1. ZrAg₂ (I4/mmm), (100) slab, 7.0 Å film: PBEsol surface energy per unit area 1.84 J m⁻²
2. AuCu₂Zn (I4/mmm), (100) slab, 7.5 Å film: rMS-RPBEl (remark: doubtful: it includes the strain energy of another functional's geometry) surface energy per unit area 1.26 J m⁻²
3. L21 VNi₂Ga, (110) slab, 4.0 Å film: LDA (remark: doubtful: it includes the strain energy of another functional's geometry) surface energy per unit area 2.33 J m⁻²
4. MgAuZn₂ (I4̄m2), (100) slab, 12.2 Å film: PBEsol surface energy per unit area 1.05 J m⁻²
5. In2AlSb3 (Imm2), (010) surface, 20.3 Å film: HSE06 surface energy per unit area 0.44 J m⁻²
6. B1 NpSe, (110) slab, 8.0 Å film: PBEsol surface energy per unit area 1.28 J m⁻²
7. Ni8P (I4/mmm), (101) surface, 9.4 Å film: WC (remark: doubtful: it includes the strain energy of another functional's geometry) surface energy per unit area 2.71 J m⁻²
8. Mn3Ga4 (R-3m), (10-11) surface, 7.1 Å film: PBEsol surface energy per unit area 1.63 J m⁻²
9. Rh₃Cu (I4/mmm), (100) slab, 5.6 Å film: HSE06 (remark: doubtful: it includes the strain energy of another functional's geometry) surface energy per unit area 2.19 J m⁻²
10. Ti₄AuZn (P4/mmm), (110) slab, 8.5 Å film: r2SCAN+SOC (remark: doubtful: it includes the strain energy of another functional's geometry) surface energy per unit area 2.08 J m⁻²
11. Ga₄AlPSb₄ (R3m), (112̄0) slab, 8.5 Å film: OFR2 (remark: doubtful: it includes the strain energy of another functional's geometry) surface energy per unit area 0.56 J m⁻²
12. Gd₂AgZn (P4/mmm), (110) slab, 5.1 Å film: HISS (remark: doubtful: it includes the strain energy of another functional's geometry) surface energy per unit area 1.01 J m⁻²
13. RuZnO₄ (P2/c), (001) slab, 10.0 Å film: optPBE-vdW (remark: doubtful: it includes the strain energy of another functional's geometry) surface energy per unit area 1.05 J m⁻²
14. Cs₂CaCd₂S₄ (C2/m), (010) slab, 8.4 Å film: PBEsol surface energy per unit area 0.53 J m⁻²
15. FeCo₅ (Cmmm), (010) slab, 5.3 Å film: PBEsol surface energy per unit area 3.03 J m⁻²
16. YCu₄As₂ (P4₂/mnm), (100) slab, 7.3 Å film: r2SCAN surface energy per unit area 1.09 J m⁻²